We ran DFT-PBE on the neutral oxygen vacancy (next to 2 Mn and 1 Zn) in hexagonal Zn2Mn3O8 in P63mc (26-atom cell) (remark: doubtful: the moment doesn't fit the electron count, so bands are partly filled on this k-mesh) and found that its net μ_spin per cell is 19.04 Bohr magnetons and its largest atomic spin magnetic moment is 3.305 Bohr magnetons.
When trigonal CoRhAl in P3m1 is calculated with AM05, the atomic volume is 12.5 Å³ per atom.
When an ultrathin sheet of ordered AlTe0.25Se0.25S0.5 is calculated with MS2 (remark: doubtful), the E_vac − E_CBM is 3.84 eV.
We ran r2SCAN+rVV10 on a (010)-oriented surface of orthorhombic In2GaAsSb2 in Imm2 (19.9 Å film) and found that its E_vac − E_CBM is 4.55 eV.
We ran PET-MAD-S 1.6+D3(BJ) (machine-learned potential) on the (010) surface of In2Al2N3As in Cm (5.3 Å film) and found that its specific surface energy is 1.25 J m⁻².
When a substitutional gallium impurity at the cobalt site in rhombohedral Co3PtSi4 in R3 (1 in 12) is calculated with DFT (r2SCAN) (remark: doubtful: the average over energy may be far from the value at the Fermi level itself, and can even change the other way), the density of electronic states g(E) within roughly 0.4 eV on either side of the Fermi level is 0.355 states/eV per atom.
When the (001) surface of rock-salt HfN in Fm-3m (13.6 Å film) is calculated with RPBE, the workfunction is 1.81 eV. Measurements on HfN (Fm-3m) find a work function of 3.7 eV.
When a sheet of ReAg2Cl6 in R-3 (2 layers) is calculated with DFT (LDA), the largest atomic spin magnetic moment is 2.035 Bohr magnetons.
We ran PET-OMat-S+D3(BJ) (machine-learned potential) on orthorhombic Ga3As2Sb in Imm2 and found that its atomic volume is 24.8 Å³ per atom.
We ran DFT-PBEsol on a substitutional germanium impurity at the bismuth site in rhombohedral Li6SbBi in R-3m (under -0.5% of biaxial strain in the (0001) plane ({111} on the underlying cubic axes), 1 in 4) and found that its lattice parameter along the a axis is 4.621 Å, its c is 22.71 Å, its average distance from the impurity site to the 8 nearest atoms is 2.729 Å and its lattice volume change on a per-atom basis is -0.557 %.
We ran GFN1-xTB (tight binding) on rhombohedral ordered Ge0.5Si2Sn0.5C2 in R3m and found that its bulk modulus K is 150 GPa.
We ran DFT-PBEsol on VPd3Ni2Si2Ge in Pm and found that its calculated bandgap energy is 0.00 eV.
We ran DFT (LDA) on an ultrathin sheet of monoclinic HfZr2SnS8 in Cm (1 layer) and found that its ionization potential (IP) is 6.58 eV.
When a (10-10)-oriented surface of trigonal Cs2ZrF6 in P-3m1 (21.4 Å film) is calculated with DFT (LDA), the ionization potential (IP) is 7.64 eV.
When tetragonal Li2Mg3As2S in P4/mmm is calculated with DFT (r2SCAN), the density of electronic states g(E) within roughly 0.4 eV on either side of the Fermi level is 0.155 states/eV per atom.
When the (010) surface of InGa3As3Sb in Cm (10.4 Å film) is calculated with PBE+D3, the ionization potential (IP) is 4.82 eV.
We ran PBE+D3(BJ) on the neutral indium vacancy (site 1 of 3) in trigonal ordered In0.5Ga0.5N in P3m1 (36-atom cell) and found that its net μ_spin per cell is 2.999 Bohr magnetons and its largest atomic spin magnetic moment is 0.695 Bohr magnetons.
When Be2Ge2AsP3 in Pm is calculated with DFT-PBE, the energy of mixing ΔE_mix (reference states: BeGeAs2 and BeGeP2, both in space group R3m) is 2.089 meV per atom.
We ran DFT-PBE on As substituting for Te (next to 3 Sb) in a sheet of BiSbSTe2 (7.14% As) (remark: doubtful: the moment doesn't fit the electron count, so bands are partly filled on this k-mesh) and found that its net μ_spin per cell is 0.623 Bohr magnetons and its largest atomic spin magnetic moment is 0.092 Bohr magnetons.
When the neutral molybdenum vacancy (site 1 of 2) in hexagonal MoN in P63/mmc (32-atom cell) is calculated with DFT (LDA), the density of electronic states g(E) within roughly 0.4 eV on either side of the Fermi level is 0.377 states/eV per atom.
When a neutral palladium-on-bismuth antisite defect in hexagonal BiPd in P63/mmc (32-atom cell, Pd-rich) is calculated with DFT-PBEsol, the defect formation energy is 0.82 eV.
We ran DFT-PBEsol on a (010)-oriented surface of monoclinic Te2GeO6 in P21/c (6.9 Å film) and found that its E_vac − E_CBM is 4.07 eV.
When a neutral palladium-on-tellurium antisite defect in monoclinic ordered PdTe0.5Se1.5 in P21 (24-atom cell) is calculated with HSE06@PBE, the calculated widest band gap in the vicinity of the Fermi level is 0.632 eV and the calculated energy gap between occupied and unoccupied states is 0.632 eV.
We ran PET-OMAD-S (machine-learned potential) on monoclinic ordered In0.6Ga0.2Al0.2P0.4As0.6 in Cm and found that its atomic volume is 24.8 Å³ per atom.
We ran LDA (VWN) on a (001)-oriented surface of orthorhombic WMo2 in Fmmm (13.3 Å film) and found that its calculated bandgap energy is 0.00 eV.
When a (001)-oriented surface of fcc Ag (10.3 Å film) is calculated with SCC-DFTB (tight binding), the density of electronic states g(E) within roughly 0.2 eV on either side of the Fermi level is 0.317 states/eV per atom.
We ran rev-vdW-DF2 on a (010)-oriented surface of orthorhombic ordered Ge0.5Sn0.5O2 in Cmmm (10.0 Å film) (remark: doubtful: it includes the strain energy of another functional's geometry) and found that its specific surface energy is 1.39 J m⁻².
We ran SevenNet-l3i5 (machine-learned potential) on tetragonal Pb2TiVO6 in P4/mmm and found that its bulk modulus K is 163 GPa.
When the (001) surface of AlPO4 in P21 (9.0 Å film) is calculated with vdW-DF-cx (remark: doubtful: it includes the strain energy of another functional's geometry), the specific surface energy is 0.99 J m⁻².
When a (001)-oriented surface of cubic ZnPt in P213 (7.3 Å film) is calculated with DFT-PBE (remark: doubtful: it includes the strain energy of another functional's geometry), the specific surface energy is 1.26 J m⁻².
When the (10-10) surface of PdTe2 in P-3m1 (3.5 Å film) is calculated with DFT-PBEsol, the ionization potential (IP) is 4.47 eV.
We ran PBE0@PBE on B2Nb2SO7 in Cm and found that its calculated bandgap energy is 3.14 eV.